Calculations on In3Al2GaP2As4 in C2 with MACE-MPA-0 (machine-learned potential) yield a shear modulus (Hill average) of 28.32 GPa, a Young's modulus (Hill average) of 74.32 GPa, a highest zone-centre vibration of the computed cell of 376.9 cm⁻¹, an energy of mixing from In3Ga3P2As4 and In3Al3P2As4 in the P2 structure of 2.693 meV/atom, a Poisson's ratio (Hill average) of 0.312 and a Vickers hardness (empirical estimate) of 4.276 GPa.

With DFT (PBEsol), we obtain for neutral H at an interstitial site in GeSi7 in Amm2 (32-atom cell, Si-rich) a defect formation energy of 1.3 eV.

With DFT (PBEsol), we obtain for Hf4TiCrC2N4 in Amm2 an energy of formation of -1.4 eV per atom.

With PBE+D3(BJ), we obtain for Pb substituting for In in InGaSe2 in P-6m2 (1 in 8) (remark: doubtful: the moment doesn't fit the electron count, so bands are partly filled on this k-mesh) a net spin moment of the cell of 0.723 μB and a largest spin moment on one atom of 0.071 μB.

With DFT (PBE), we obtain for W substituting for Mo in KMo3Te3 in P63/m (8.33% W) a calculated gap between filled and empty levels of 0.000 eV.

With DFT (PBEsol), we obtain for Sb substituting for Si in C54 titanium disilicide in Fddd (under +2.4% of biaxial strain in the (001) plane, 25% Sb) a density of states within about 0.4 eV of the Fermi level of 0.372 states/eV per atom.

With DFT (PBE), we obtain for Mo substituting for W (next to 10 Si) in W2GeSi3 in Cmmm (1 in 8) a density of states within about 0.4 eV of the Fermi level of 0.167 states/eV per atom.

Calculations on a (100)-oriented surface of low cristobalite (silicon(IV) oxide) (5.1 Å film) with DFT (PBE) yield an ionization potential of 8.5 eV. In experiments on SiO2 (amorphous), the ionisation energy is 9.4 eV.